Calculated properties

With r²SCAN, we obtain for Y₃Sc₂Al₃ (Immm, No. 71) an unscreened intraband plasma energy of 2.98 eV, an unscreened plasma energy (minimum over polarisation directions) of 2.24 eV, a lowest bulk plasmon energy of 13.28 eV, a percentage of solar radiation absorbed by an opaque slab of 44 %, a VLT (10 nm film) of 19 % and a spectral width of the indefinite-permittivity range of 0.00 eV. With r²SCAN, we obtain for Sr₂MgIr₄Ge₃ (P4̄m2, No. 115) an unscreened intraband plasma energy of 3.57 eV, an unscreened plasma energy (minimum over polarisation directions) of 3.42 eV, a lowest bulk plasmon energy of 14.88 eV, a percentage of solar radiation absorbed by an opaque slab of 45 %, a VLT (10 nm film) of 26 % and a spectral width of the indefinite-permittivity range of 0.00 eV. Calculations on MgPd₃Sn (C2/c, No. 15) with r²SCAN yield an unscreened intraband plasma energy of 6.26 eV, an unscreened plasma energy (minimum over polarisation directions) of 4.78 eV, a negative of the ratio of the real to the imaginary part of the permittivity at 633 nm of 0.85, a percentage of solar radiation absorbed by an opaque slab of 32 %, a VLT (10 nm film) of 44 % and a spectral width of the indefinite-permittivity range of 0.00 eV. Calculations on Ag₂BiSbTe₄ (P2/m, No. 10) with r2SCAN+rVV10 yield an unscreened intraband plasma energy of 1.56 eV, an unscreened plasma energy (minimum over polarisation directions) of 1.49 eV, a lowest bulk plasmon energy of 15.32 eV, a threshold photon energy ħω_ib for interband absorption of 0.55 eV, a percentage of solar radiation absorbed by an opaque slab of 34 % and a VLT (10 nm film) of 5 %. Calculations on CaLa2YTe4 (P2/m) with r2SCAN+rVV10 yield an unscreened intraband plasma energy of 3.99 eV, an unscreened plasma energy (minimum over polarisation directions) of 3.75 eV, a lowest bulk plasmon energy of 14.67 eV, a percentage of solar radiation absorbed by an opaque slab of 57 %, a VLT (10 nm film) of 80 % and a spectral width of the indefinite-permittivity range of 0.00 eV. Calculations on La₄SbTe₃ (I4/mmm, No. 139) with r2SCAN+rVV10 yield an unscreened intraband plasma energy of 4.36 eV, an unscreened plasma energy (minimum over polarisation directions) of 4.11 eV, a lowest bulk plasmon energy of 10.63 eV, a percentage of solar radiation absorbed by an opaque slab of 58 %, a VLT (10 nm film) of 63 % and a spectral width of the indefinite-permittivity range of 0.00 eV. With r²SCAN, we obtain for Ca₂NiCuP₂ (P6̄m2, No. 187) an unscreened intraband plasma energy of 3.76 eV, an unscreened plasma energy (minimum over polarisation directions) of 0.50 eV, a lowest bulk plasmon energy of 15.35 eV, a percentage of solar radiation absorbed by an opaque slab of 57 %, a VLT (10 nm film) of 45 % and a spectral width of the indefinite-permittivity range of 0.29 eV. Calculations on La₄SiPSe₂ (P2/m, No. 10) with r2SCAN+rVV10 yield an unscreened intraband plasma energy of 3.24 eV, an unscreened plasma energy (minimum over polarisation directions) of 3.17 eV, a lowest bulk plasmon energy of 0.89 eV, a spectral width of the transmission window above the plasmon of 0.00 eV, a percentage of solar radiation absorbed by an opaque slab of 67 % and a VLT (10 nm film) of 56 %. Calculations on Pt₅GaBi (P4/mmm, No. 123) with r²SCAN yield an unscreened intraband plasma energy of 2.87 eV, an unscreened plasma energy (minimum over polarisation directions) of 2.77 eV, a lowest bulk plasmon energy of 22.44 eV, a negative of the ratio of the real to the imaginary part of the permittivity at 633 nm of 0.17, a percentage of solar radiation absorbed by an opaque slab of 35 % and a VLT (10 nm film) of 14 %. With r²SCAN, we obtain for CaNi₄Zn (P6̄m2, No. 187) an unscreened intraband plasma energy of 3.33 eV, an unscreened plasma energy (minimum over polarisation directions) of 3.05 eV, a lowest bulk plasmon energy of 7.41 eV, a negative of the ratio of the real to the imaginary part of the permittivity at 633 nm of 0.48, a percentage of solar radiation absorbed by an opaque slab of 37 % and a VLT (10 nm film) of 26 %. With r²SCAN, we obtain for NiCu₃ (I4/mmm, No. 139) an unscreened intraband plasma energy of 5.08 eV, an unscreened plasma energy (minimum over polarisation directions) of 4.94 eV, a lowest bulk plasmon energy of 10.83 eV, a negative of the ratio of the real to the imaginary part of the permittivity at 633 nm of 0.54, a percentage of solar radiation absorbed by an opaque slab of 31 % and a VLT (10 nm film) of 25 %. Calculations on MgPtAgIn (F4̄3m, No. 216) with r²SCAN yield an unscreened intraband plasma energy of 7.90 eV, a lowest bulk plasmon energy of 11.51 eV, a negative of the ratio of the real to the imaginary part of the permittivity at 633 nm of 1.6, a percentage of solar radiation absorbed by an opaque slab of 26 %, a VLT (10 nm film) of 51 % and an absorptive part ε_2 of the interband dielectric function averaged from 800 to 2500 nm of 19. Calculations on ZrZn₂Al₅ (I4/mmm, No. 139) with r²SCAN yield an unscreened intraband plasma energy of 4.94 eV, an unscreened plasma energy (minimum over polarisation directions) of 4.60 eV, a lowest bulk plasmon energy of 15.98 eV, a negative of the ratio of the real to the imaginary part of the permittivity at 633 nm of 0.40, a percentage of solar radiation absorbed by an opaque slab of 31 % and a VLT (10 nm film) of 16 %. With r²SCAN, we obtain for Mn (Im3̄m, No. 229) an unscreened intraband plasma energy of 5.94 eV, a lowest bulk plasmon energy of 6.32 eV, a percentage of solar radiation absorbed by an opaque slab of 47 %, a VLT (10 nm film) of 44 % and an absorptive part ε_2 of the interband dielectric function averaged from 800 to 2500 nm of 4.6. With r²SCAN, we obtain for CuAg8 (Immm) an unscreened intraband plasma energy of 8.98 eV, an unscreened plasma energy (minimum over polarisation directions) of 8.90 eV, a lowest bulk plasmon energy of 7.20 eV, a negative of the ratio of the real to the imaginary part of the permittivity at 633 nm of 11, a percentage of solar radiation absorbed by an opaque slab of 10 % and a VLT (10 nm film) of 59 %. Calculations on LaAuInGa (F4̄3m, No. 216) with r²SCAN yield an unscreened intraband plasma energy of 5.03 eV, a lowest bulk plasmon energy of 12.38 eV, a negative of the ratio of the real to the imaginary part of the permittivity at 633 nm of 0.88, a percentage of solar radiation absorbed by an opaque slab of 28 %, a VLT (10 nm film) of 31 % and an absorptive part ε_2 of the interband dielectric function averaged from 800 to 2500 nm of 60.